r²SCAN+D4 gives the (100) facet of Te3S2O15 (C2/c) a γ_surf of 0.1 J/m².
r2SCAN gives the (010) facet of Zr3Sb (Cmcm) a γ_surf of 1.3 J/m².
r2SCAN predicts that the (10-1) facet of W2Y4CaO12 (C2/m) has a γ_surf of 1.3 J/m².
r²SCAN+rVV10 gives the (001) facet of NbAu2AgTe4 (P-42m) a γ_surf of 0.4 J/m².
r2SCAN gives the (001) facet of r-Al2Ti a γ_surf of 1.7 J/m².
r2SCAN gives the (101) facet of SnAlTaTi5O (Pmn21) a γ_surf of 1.7 J/m².
r2SCAN predicts that the (01-11) facet of Al2SiSe (R32) has a γ_surf of 0.5 J/m².
PBEsol gives the (021) surface of Ta3AlSi5 (C2) a γ_surf of 2.5 J/m².